Ba$_2$ThTa$_2$N$_6$ (I4/mmm); r²SCAN; density: 8.88 g/cm³; cohesive energy: 6.53 eV/atom
InAl$_4$Sb$_4$As (R3m); r2SCAN+rVV10; density: 4.50 g/cm³; energy above competing phases: 32 meV/atom; cohesive energy: 3.46 eV/atom
K$_5$SbH$_3$I (P4mm); r2SCAN+rVV10; density: 2.51 g/cm³; cohesive energy: 2.21 eV/atom
SrBe$_2$SiO$_5$ (P31c); r²SCAN; density: 4.07 g/cm³; energy above competing phases: 173 meV/atom; cohesive energy: 6.11 eV/atom
tetradymite Bi$_2$Te$_2$S; r2SCAN+rVV10; density: 7.33 g/cm³; energy above competing phases: -11 meV/atom; cohesive energy: 2.98 eV/atom; vs experiment: density = 7.3 g/cm³ (tetradymite, natural mineral)
ZnCrP2S6 (P21); r2SCAN+rVV10; density: 3.10 g/cm³; cohesive energy: 3.64 eV/atom
Hg$_8$Cd$_7$PtO$_{16}$ (P2$_1$/c); HSE; density: 8.95 g/cm³; energy above competing phases: 53 meV/atom
Hf$_2$B$_3$Sb (P$\bar{3}$m1); r2SCAN+rVV10; density: 10.25 g/cm³; energy above competing phases: 76 meV/atom; cohesive energy: 6.72 eV/atom; states at Fermi level: 0.21 per eV per atom
TaTc$_{24}$Sn$_4$ (I$\bar{4}$3m), non-spin-polarized; r²SCAN; density: 11.30 g/cm³; cohesive energy: 5.93 eV/atom; states at Fermi level: 0.733 per eV per atom
MoB$_2$O$_6$ (P$\bar{1}$); r²SCAN; density: 2.69 g/cm³; energy above competing phases: 90 meV/atom; cohesive energy: 6.14 eV/atom
NaLiCaBr$_4$ (Pnma); r²SCAN; density: 3.16 g/cm³; energy above competing phases: 6 meV/atom; cohesive energy: 3.44 eV/atom
Ga$_4$Sb$_3$As (I$\bar{4}$2m); r2SCAN+rVV10; density: 5.55 g/cm³; energy above competing phases: 15 meV/atom; cohesive energy: 3.18 eV/atom
AgAu$_2$ScGa$_2$O$_6$ (C2/m); r²SCAN; density: 8.60 g/cm³; energy above competing phases: 20 meV/atom; cohesive energy: 4.75 eV/atom
RbK2Tl2In2I7 (I4/mmm, No. 139); r²SCAN; density: 4.50 g/cm³; energy above competing phases: 14 meV/atom; cohesive energy: 2.54 eV/atom
Cu2HgSnTe4 (Pnma); r2SCAN+rVV10; density: 6.59 g/cm³; energy above competing phases: 44 meV/atom; cohesive energy: 2.93 eV/atom; vs experiment: Cu2HgSnTe4 (tetragonal, I-42m): density = 6.66 g/cm³ (directly measured, not X-ray)
PtIn (P6/mmm); r²SCAN; density: 12.54 g/cm³; energy above competing phases: 20 meV/atom; cohesive energy: 4.65 eV/atom; states at Fermi level: 0.24 per eV per atom